Calculated properties

Ba3LaZn4 (space group P4/mmm) by r²SCAN → per-atom electron population of the occupied Ba(5p) states 6.0, normalized first moment of the occupied Ba 5p projected density of states about E_F -14.10 eV, per-atom electron population of the occupied La(5d) states 2.9, normalized first moment of the occupied La 5d projected density of states about E_F -1.48 eV, per-atom electron population of the occupied La(4f) states 0.2, normalized first moment of the occupied La 4f projected density of states about E_F -0.81 eV
Nd3NS3 (space group Pnma) by r²SCAN → per-atom electron population of the occupied Nd(5d) states 1.7, Nd 5d-band center vs. VBM (occupied states) -2.77 eV, per-atom electron population of the occupied N(2p) states 4.0, N 2p-band center vs. VBM (occupied states) -1.02 eV, per-atom electron population of the occupied S(3p) states 4.8, S 3p-band center vs. VBM (occupied states) -2.10 eV
CsSrYBr6 (space group P-31c) by r2SCAN+rVV10 → per-atom electron population of the occupied Cs(5p) states 6.0, Cs 5p-band center vs. VBM (occupied states) -6.09 eV, per-atom electron population of the occupied Y(4d) states 1.7, per-atom electron population of the occupied Br(4p) states 5.6, Br 4p-band center vs. VBM (occupied states) -0.82 eV
Li3PrP2 (space group P-3m1) by r²SCAN → per-atom electron population of the occupied Pr(5d) states 2.0, per-atom electron population of the occupied P(3p) states 4.4, P 3p-band center vs. VBM (occupied states) -2.07 eV
CaAgAl (space group P-62m) by r²SCAN → per-atom electron population of the occupied Ag(4d) states 9.8, normalized first moment of the occupied Ag 4d projected density of states about E_F -5.42 eV, per-atom electron population of the occupied Al(3p) states 2.8, normalized first moment of the occupied Al 3p projected density of states about E_F -2.33 eV
MoAlSb (space group I4mm) by r²SCAN → per-atom electron population of the occupied Mo(4d) states 5.7, normalized first moment of the occupied Mo 4d projected density of states about E_F -2.37 eV, per-atom electron population of the occupied Al(3p) states 2.1, per-atom electron population of the occupied Sb(5s) states 1.4, normalized first moment of the occupied Sb 5s projected density of states about E_F -10.39 eV, per-atom electron population of the occupied Sb(5p) states 3.1
Rb3EuSi2O7 (space group P6_3/mmc) by r²SCAN → per-atom electron population of the occupied Si(3p) states 0.9, Si 3p-band center vs. VBM (occupied states) -3.90 eV, per-atom electron population of the occupied O(2p) states 5.1, O 2p-band center vs. VBM (occupied states) -2.19 eV
LaAc5P6 (space group C2/m) by r2SCAN+rVV10 → per-atom electron population of the occupied La(5d) states 1.8, per-atom electron population of the occupied La(4f) states 0.2, La 4f-band center vs. VBM (occupied states) -0.92 eV, per-atom electron population of the occupied Ac(6d) states 1.9, per-atom electron population of the occupied Ac(5f) states 0.4, Ac 5f-band center vs. VBM (occupied states) -2.20 eV
TiRh5Zn4 (space group P4/mmm) by r²SCAN → per-atom electron population of the occupied Ti(3d) states 2.7, normalized first moment of the occupied Ti 3d projected density of states about E_F -2.96 eV, per-atom electron population of the occupied Rh(4d) states 8.6, normalized first moment of the occupied Rh 4d projected density of states about E_F -2.36 eV, per-atom electron population of the occupied Zn(3d) states 10, normalized first moment of the occupied Zn 3d projected density of states about E_F -6.83 eV
Cs2CaMnI6 (space group P-3m1) by r2SCAN+U+rVV10 → per-atom electron population of the occupied Cs(5p) states 6.0, Cs 5p-band center vs. VBM (occupied states) -7.73 eV, per-atom electron population of the occupied Mn(3d) states 5.3, Mn 3d-band center vs. VBM (occupied states) -3.78 eV, per-atom electron population of the occupied I(5p) states 5.7, I 5p-band center vs. VBM (occupied states) -1.50 eV
ordered Hf0.5Zr0.5O2 (space group I4_1md) by r²SCAN → per-atom electron population of the occupied Hf(5d) states 1.6, Hf 5d-band center vs. VBM (occupied states) -3.17 eV, per-atom electron population of the occupied Zr(4d) states 1.7, Zr 4d-band center vs. VBM (occupied states) -3.13 eV, per-atom electron population of the occupied O(2p) states 4.9, O 2p-band center vs. VBM (occupied states) -2.15 eV
TiMnRh2 (space group P4/mmm) by r²SCAN → per-atom electron population of the occupied Ti(3d) states 2.7, normalized first moment of the occupied Ti 3d projected density of states about E_F -2.99 eV, per-atom electron population of the occupied Mn(3d) states 5.5, normalized first moment of the occupied Mn 3d projected density of states about E_F -3.09 eV, per-atom electron population of the occupied Rh(4d) states 8.4, normalized first moment of the occupied Rh 4d projected density of states about E_F -3.25 eV
Fe6Ni5Rh (space group Cmmm) by r²SCAN → per-atom electron population of the occupied Fe(3d) states 6.7, normalized first moment of the occupied Fe 3d projected density of states about E_F -3.03 eV, per-atom electron population of the occupied Ni(3d) states 8.8, normalized first moment of the occupied Ni 3d projected density of states about E_F -2.29 eV, per-atom electron population of the occupied Rh(4d) states 8.5, normalized first moment of the occupied Rh 4d projected density of states about E_F -2.93 eV
Cs3RbTl2F9 (space group P-3m1) by r²SCAN → per-atom electron population of the occupied Cs(5p) states 5.9, normalized first moment of the occupied Cs 5p projected density of states about E_F -8.51 eV, per-atom electron population of the occupied Rb(4p) states 5.9, normalized first moment of the occupied Rb 4p projected density of states about E_F -10.13 eV, per-atom electron population of the occupied Tl(6s) states 0.9, normalized first moment of the occupied Tl 6s projected density of states about E_F -5.87 eV
Ba2Au3Ga4Sb (space group P-4m2) by r²SCAN → per-atom electron population of the occupied Ba(5p) states 6.0, normalized first moment of the occupied Ba 5p projected density of states about E_F -13.62 eV, per-atom electron population of the occupied Au(5d) states 9.6, normalized first moment of the occupied Au 5d projected density of states about E_F -4.86 eV, per-atom electron population of the occupied Ga(4s) states 1.5, normalized first moment of the occupied Ga 4s projected density of states about E_F -5.99 eV
ScMnCoGe2 (space group I-4m2) by r²SCAN → per-atom electron population of the occupied Sc(3d) states 1.9, normalized first moment of the occupied Sc 3d projected density of states about E_F -2.02 eV, per-atom electron population of the occupied Mn(3d) states 5.8, normalized first moment of the occupied Mn 3d projected density of states about E_F -2.75 eV, per-atom electron population of the occupied Co(3d) states 7.9, normalized first moment of the occupied Co 3d projected density of states about E_F -1.93 eV
TbOs2 (space group P63/mmc) by r²SCAN → per-atom electron population of the occupied Tb(5d) states 2.2, normalized first moment of the occupied Tb 5d projected density of states about E_F -2.73 eV, per-atom electron population of the occupied Os(5d) states 6.9, normalized first moment of the occupied Os 5d projected density of states about E_F -2.98 eV
La2Ru2Ir3B4 (space group Fmmm) by r²SCAN → per-atom electron population of the occupied La(5d) states 2.0, normalized first moment of the occupied La 5d projected density of states about E_F -2.96 eV, per-atom electron population of the occupied La(4f) states 0.2, normalized first moment of the occupied La 4f projected density of states about E_F -1.95 eV, per-atom electron population of the occupied Ru(4d) states 7.2, normalized first moment of the occupied Ru 4d projected density of states about E_F -2.35 eV
Rb2NaI3 (space group Immm) by r2SCAN+rVV10 → per-atom electron population of the occupied Rb(4p) states 6.0, Rb 4p-band center vs. VBM (occupied states) -9.52 eV, per-atom electron population of the occupied I(5p) states 5.7, I 5p-band center vs. VBM (occupied states) -0.69 eV
NaAgSnCl4 (space group Imma) by r2SCAN+rVV10 → per-atom electron population of the occupied Ag(4d) states 9.9, Ag 4d-band center vs. VBM (occupied states) -2.00 eV, per-atom electron population of the occupied Sn(5s) states 2.0, Sn 5s-band center vs. VBM (occupied states) -4.65 eV, per-atom electron population of the occupied Sn(5p) states 1.3, per-atom electron population of the occupied Cl(3p) states 5.6
La8Al2Si (space group C2/m) by r²SCAN → per-atom electron population of the occupied Si(3p) states 2.8, normalized first moment of the occupied Si 3p projected density of states about E_F -2.09 eV
Na2ZnSnO4 (space group P2/m) by r²SCAN → per-atom electron population of the occupied Zn(3d) states 10, Zn 3d-band center vs. VBM (occupied states) -4.42 eV, per-atom electron population of the occupied Sn(5s) states 0.7, Sn 5s-band center vs. VBM (occupied states) -6.62 eV, per-atom electron population of the occupied Sn(5p) states 0.9, Sn 5p-band center vs. VBM (occupied states) -4.16 eV
Ni5Te4 (space group I4/m) by r²SCAN → per-atom electron population of the occupied Ni(3d) states 8.9, normalized first moment of the occupied Ni 3d projected density of states about E_F -1.95 eV, per-atom electron population of the occupied Te(5s) states 1.9, normalized first moment of the occupied Te 5s projected density of states about E_F -12.28 eV, per-atom electron population of the occupied Te(5p) states 4.3, normalized first moment of the occupied Te 5p projected density of states about E_F -4.32 eV
ordered Ba0.75Sr0.25Te (space group Cmmm) by r2SCAN+rVV10 → per-atom electron population of the occupied Ba(5p) states 6.0, Ba 5p-band center vs. VBM (occupied states) -12.54 eV, per-atom electron population of the occupied Te(5s) states 1.9, Te 5s-band center vs. VBM (occupied states) -9.39 eV, per-atom electron population of the occupied Te(5p) states 5.4, Te 5p-band center vs. VBM (occupied states) -1.04 eV